Computed values

c-Si, B–Cr complex (B(Si)–Cr(i)), charge 0, spin 5/2, about C3v symmetry, nucleus: Si with 4 Si at 2.35 to 2.36 Å, 4.61 Å from the atom with the most spin, mean of 3 alike by DD-PBE0 on HSE06 geometries -> spin density integrated over the atom's Voronoi cell 0.012 electrons